Simulation summary

Cd2Bi2S4IBr (Cm), +3.6% biaxial strain in the (001) plane; PBEsol; mean atomic volume: 26.2 A^3/atom
LiBiI4 (Imma), +0.5% biaxial strain parallel to (001); PBE; mean atomic volume: 41.0 A^3/atom